## Ag2O3 (010)/TaON (100) interface
r2SCAN+rVV10 with HSE06 band edges results
valence-band offset (Ag2O3 minus TaON): -0.590 eV
conduction-band offset (Ag2O3 minus TaON): -1.97 eV

## Fm-3m KBr(100) on R-3c GaF3(10-14)
r2SCAN+rVV10 with HSE06 band edges results
valence-band offset (KBr minus GaF3): 3.80 eV
conduction-band offset (KBr minus GaF3): 1.55 eV